tetragonal U2Co2Al in P4/mbm, (1 0 0) face, film thickness 7.0 Å / GAM (remark: doubtful) / DOS within ~0.2 eV of EF 1.930 states/eV per atom / spin polarization near the Fermi level 64.66 % / max. atomic spin moment ms 2.814 μ_B
Ti3Mo2Pt in P4/mmm, (110) surface, 6.7 Å film / r²SCAN / DOS within ~0.2 eV of EF 1.167 states/eV per atom
trigonal Li14Cu2O9 in P-3 / r²SCAN / net magnetization 0.1 μB/atom
monoclinic Ge5Si2 in Cm, point defect V_Ge^0 (site 7 of 10), supercell of 42 atoms, under germanium-rich conditions / LDA (remark: doubtful: it includes the strain energy of another functional's geometry) / ΔEf 2.8 eV
orthorhombic Hg4ZnSe4Te in Imm2, (1 0 0) face, film thickness 8.6 Å / PET-OMAD-S (machine-learned potential) / γ_surf 0.2 J/m²
TiRhCo4 in F-43m, neutral Rh vacancy, 24-atom cell, from the pure elements / MACE-MPA-0 (machine-learned potential) / ΔEf 2.7 eV
trigonal ScNb2B6 in P-31m / HSE06 / DOS within ~0.4 eV of EF 0.194 states/eV per atom
orthorhombic Ga3AlN4 in Pmm2, point defect V_Ga^0 (site 1 of 2), 32-atom simulation cell / HSE06 / mean outward NN displacement Δr around the defect 0.179 angstrom / largest displacement magnitude among host-lattice atoms 0.198 angstrom
A15 V3Ni, point defect Ti_V, 1-in-24 replacement / HSE06 / DOS within ~0.4 eV of EF 0.767 states/eV per atom
tetragonal MoRh2Cu in I4/mmm / PBEsol / formation energy per atom -0.1 eV atom⁻¹
tetragonal VPd2NiGe2 in P-4m2 / PBEsol (remark: doubtful: the cell is unstable against strain in DFT) / elastic stiffness c11 150.8 GPa / elastic stiffness c12 180.3 GPa / elastic stiffness c13 150.1 GPa / elastic stiffness c33 239.3 GPa / elastic stiffness c44 18.17 GPa
monoclinic In4Se3S in Pm / PET-MAD-S 1.6+D3(BJ) (machine-learned potential) / volume per atom 29 A^3/atom
tetragonal Ti3CuZn2 in P4/mmm / N12 / DOS within ~0.2 eV of EF 1.220 states/eV per atom
IrRhCo2 in I-4m2, (100) surface, 5.4 Å film / HSEsol / net magnetization 1.7 μB/atom
triclinic SrAg2GeS3Se in P1, point defect P_S (site 3 of 3), 1-in-12 replacement / r²SCAN / substitutional energy 1.6 eV
ZrSn3Se8 in P2/m / HSE06+D3 / volume per atom 27 A^3/atom
tetragonal K2CdSiTe4 in I-42m, (1 0 0) face, film thickness 12.7 Å / HSE06 / theoretical band gap 2.2 eV
orthorhombic Ti4NiAl7 in Immm, point defect V_Ti^0 (next to 10 Al and 2 Ti), 36-atom simulation cell / HSE06 / DOS within ~0.4 eV of EF 0.393 states/eV per atom
trigonal LiBa3Ta2O9 in P-3m1, point defect Ru_Ta, 1-in-6 replacement / HSE06 / substitutional energy 4.9 eV
orthorhombic Sr8Cu7Pd in Amm2, closely spaced dopants / AM05 (remark: doubtful: it includes the strain energy of another functional's geometry) / pair interaction energy (negative = attractive) 0.178 eV
monoclinic BaSr2CaTe4 in P2/m, point defect Se_Te (next to 1 Ba, 2 Ca and 3 Sr), 1-in-16 replacement / HSE06 / theoretical largest energy gap near the Fermi level 2.373 eV / theoretical energy gap between occupied and unoccupied states 2.373 eV
hexagonal Ti3Rh2In3 in P-62m, point defect Hf_Ti, 1-in-9 replacement / HSE06 / DOS within ~0.4 eV of EF 0.348 states/eV per atom
In2TeSe in R-3m, (11-20) surface, 8.5 Å film / r²SCAN / DOS within ~0.2 eV of EF 0.174 states/eV per atom
monoclinic CoPdHf3Si4 in Cm / r²SCAN / crystallographic density Dx 9.662 g/cm^3 / avg. NN distance rNN 2.431 angstrom / lattice constant a 9.716 angstrom / cell length b 3.972 angstrom / c lattice constant 7.706 angstrom / β angle of the conventional unit cell 110.0 °